According to AM05, rhombohedral Pt₃Al intermetallic (No. 166) has a V/N of 14.4 Å³/atom.